Simulation summary

With r²SCAN-D4//rev-vdW-DF2, we obtain for solid Cu(C10H12NO)2 (C10H12NO has SMILES CC(C)N=c1cccccc1[O-]) (molecular solid, SG P41212, 4 f.u./primitive cell) (remark: the same calculation in rev-vdW-DF2 missed its lab check on differences between like compounds; melting and decomposition are ignored; this method overstates metal-organics' vapor pressures, on average over tenfold) a log10(p_vap/Pa) at 25 °C of -6.7, a log10(p_vap/Pa) at 150 °C of 0.6, a log10(p_vap/Pa) at 200 °C of 2.4, a log10(p_vap/Pa) at 250 °C of 3.9 and a temperature at which the vapour pressure of the solid reaches 1 Torr of 464 K.